BEEF-vdW run on cubic FeAlSr6O2 [Fm-3m, #225] finished: magnetization M = 0.10 Bohr magnetons per atom